Simulation summary

According to DFT-PBEsol, a 2D form of Ge$_3$H has an E$_{vac}$ − E$_{CBM}$ of 4.0 eV. At the DFT-r2SCAN level, tetragonal Nb$_5$Ge$_3$ shows a density of states within about 0.4 eV of the Fermi energy of 0.403 states/eV per atom. According to DFT-PBEsol, orthorhombic Zn$_2$NCl (space group Pna2$_1$) has a volume per atom of 16 Å3/atom. At the DFT-r2SCAN level, tetragonal Ta$_2$CN (space group P4/mmm) shows a volume per atom of 11 Å3/atom. At the DFT-PBE level, LiCd3 (space group Pm-3m) shows an E$_f$ of -0.2 eV atom⁻¹. At the PBE0@PBE level, the (110) surface of rutile ZnF2 (space group P42/mnm) (6.8 Å film) shows a calculated smallest direct gap of 6.712 eV. As measured, bulk ZnF2 (P42/mnm) has a band gap of 7.0 eV. At the DFT-PBEsol level, tetragonal TiNbO$_4$ (space group I$\bar{4}$m2) shows a largest single-site spin moment (m$_{max}$) of 0.305 μB. According to DFT-PBE, a neutral Se-on-Te antisite in NbSeTe (space group P-6m2) (24-atom cell) (remark: doubtful) has a density of states within about 0.4 eV of the Fermi energy of 0.790 states/eV per atom. According to DFT-PBE, a WC-type MoN(11$\bar{2}$0) slab (8.6 Å thin film) has a density of states within about 0.2 eV of the Fermi energy of 0.626 states/eV per atom. According to DFT-PBE, an orthorhombic ordered Sn$_{0.5}$Si$_{0.5}$O$_2$(010) slab (space group Cmmm) (6.4 Å thin film) has an E$_{vac}$ − E$_{CBM}$ of 5.7 eV. At the PET-OMat-S (machine-learned potential) level, a tetragonal CaGa$_3$Si(100) slab (space group I4mm) (6.8 Å thin film) shows a γ$_{surf}$ of 0.5 J m⁻². According to EAM (force field), a monoclinic Fe$_2$CoNi(010) slab (space group Cm) (7.5 Å thin film) has a γ$_{surf}$ of 1.9 J m⁻². According to HSEsol, a 2D form of α-V$_2$O$_5$ (N = 2 layers) has an E$_{vac}$ − E$_{VBM}$ of 9.9 eV. At the DFT (LDA) level, a 2D form of CdI2-type PtSe$_2$ (N = 2 layers) shows an E$_{vac}$ − E$_{VBM}$ of 5.1 eV. According to PW91, a magnesium-for-sodium substitution in O3-NaRhO$_2$ (space group R$\bar{3}$m) (-3% equibiaxial strain parallel to (0001), Mg doping level 25%) has a cell spin magnetic moment of 1 μB and a largest single-site spin moment (m$_{max}$) of 0.765 μB. According to RPBE, a 2D form of trigonal VSSe (space group P3m1) (layer count 1) (remark: doubtful) has a work function of 5.3 eV. At the rSCAN level, Sb3AsO6 (space group P21) shows a calculated band gap of 3.3 eV. According to DFT (LDA), a rhombohedral ordered Mg$_{0.5}$Cd$_{0.5}$Te(11$\bar{2}$0) slab (space group R3m) (4.6 Å thin film) has a calculated smallest direct gap of 2.406 eV. At the DFT-PBE level, a gallium-for-silicon substitution (6-fold site) in monoclinic IrPtSi$_2$ (space group P2$_1$/m) (6.25% Ga-doped) shows an a of 5.493 Å, a b lattice parameter of 3.557 Å, a c lattice constant of 6.141 Å, an average distance from the impurity site to the 6 nearest atoms of 2.577 Å and a relative change in volume per atom of 0.492 %. At the DFT-PBEsol level, a tetragonal Pd$_4$Se(001) slab (space group P$\bar{4}$2$_1$c) (5.6 Å thin film) shows an average nearest-neighbor distance of 2.392 Å, a z$_{max}$ − z$_{min}$ of the slab's atomic positions of 5.226 Å and a min. internuclear distance of 2.365 Å. At the DFT-PBE level, a trigonal PtSTe(11$\bar{2}$0) slab (space group P3m1) (3.8 Å thin film) shows an average nearest-neighbor distance of 2.334 Å, a z$_{max}$ − z$_{min}$ of the slab's atomic positions of 2.727 Å and a min. internuclear distance of 2.260 Å. According to PET-OMAD-S+D3(BJ) (machine-learned potential), a 2D form of berndtite (SnS$_2$) (space group P$\bar{3}$m1) (layer count 1) has a cleavage energy of 0.5 J m⁻². According to RPBE, a MnP-type NiSi(100) slab (space group Pnma) (7.7 Å thin film) has a γ$_{surf}$ of 2.0 J m⁻². At the DFT-PBE level, a Na3As-type Na$_3$Sb(0001) slab (14.3 Å thin film) shows an E$_{vac}$ − E$_{VBM}$ of 2.8 eV. As measured, Na3Sb (P63/mmc) has an ionisation energy of 3.1 eV (film, effective photoemission threshold of photocathode).